Computed values

α-cristobalite SiO2(101) with 4.9 single silanols per nm², band of the O-H stretch of weakly hydrogen-bonded OH bonded to Si (the lower in wavenumber of 2 such; one mode per cell) at the reacting site before the step O-HfI3* + NH3 → O-HfI2(NH2)* + HI (earlier: HfI4 binds at O-H and loses I as HI), 1.6 nm² cell / r²SCAN+rVV10 / mean length of the stretching bonds: 0.969 Å / Cartesian force constant between the bond's two atoms (along the bond): 44.8 eV/Å² / hydrogen-bond length from H to I: 2.60 Å
hydroxylated m-HfO2(001) with 7.6 bridging OH/nm², band of the antisymmetric Hf-O stretch of OH bonded to two Hf (4 modes per cell) at the reacting site after the step O-H* + MoO2Cl2 → O-MoO2Cl* + HCl, computational cell 1.1 nm² in area / DFT (PBEsol) (remark: the product may have lower forms) / mean length of the stretching bonds: 2.109 Å
amorphous InGaZnO4 slab bearing 6.9 OH per square nanometer of surface, band of the Mo-O stretch of O bonded to Ga and Mo (mixed with the Ga-O stretch of O bonded to Ga and Mo; bend of OH bonded to two Zn; one mode per cell) at the reacting site before the step O-MoO2Cl* + H2O → O-MoO2(OH)* + HCl (earlier: MoO2Cl2 binds at O-H and loses Cl as HCl), computational cell 1.2 nm² in area / rev-vdW-DF2 (remark: one small patch, and a learned potential made the glass) / mean length of the stretching bonds: 1.838 Å
NH2/NH-terminated β-Si3N4(0001) (6.0 NH2 nm⁻², 6.0 NH nm⁻²), band of the Si-N stretch of NH bonded to Ru and Si (one mode per cell) at the reacting site after the step N-H* + Ru(EtCp)(dmpd) → N-Ru(EtCp)* + Hdmpd (dmpd = 2,4-dimethylpentadienyl), computational cell 1.5 nm² in area / DFT (PBEsol) (remark: the product may have lower forms) / mean length of the stretching bonds: 1.713 Å
bare Mo(110) surface, band of the C-H stretch of CH2 bonded to two Mo and N (the higher in wavenumber of 2 such; one mode per cell) at the reacting site after the step NMe2* → MeN=CH2* + H* (earlier: NMe2 is adsorbed alone), computational cell 1.1 nm² in area / rev-vdW-DF2 (remark: the product may have lower forms) / mean length of the stretching bonds: 1.109 Å
hydroxylated (0001) surface of α-Al2O3 at a bridging OH coverage of 15.3 nm⁻², band of the Al-O stretch of OH bonded to two Al (the higher in wavenumber of 2 such; one mode per cell) at the reacting site after the step O-SiMe3* + TiCl4 → O-TiCl3* + SiMe3Cl (earlier: SiMe3(NMe2) binds at O-H and loses NMe2 as HNMe2), computational cell 1.4 nm² in area / DFT (PBEsol) (remark: the product may have lower forms) / mean length of the stretching bonds: 1.809 Å
Si(001)-2×1 surface without adsorbates, band of the As-H stretch of AsH2 bonded to Si (the lower in wavenumber of 2 such; one mode per cell) at the reacting site after the step AsH3(g) → AsH2* + H* (at the two atoms of one dimer (bare Si and bare C)), computational cell 2.4 nm² in area / DFT (PBEsol) (remark: the product may have lower forms) / mean length of the stretching bonds: 1.540 Å
bare Ir(111) surface, band of the C-H stretch of CH3 bonded to N (the higher in wavenumber of 2 such; 2 modes per cell) at the reacting site before the step SiMe3* → SiMe2* + Me* (earlier: SiMe3(NMe2) dissociates at its bond to NMe2), computational cell 1.0 nm² in area / r²SCAN+rVV10 / mean length of the stretching bonds: 1.096 Å / Cartesian force constant between the bond's two atoms (along the bond): 28.9 eV/Å²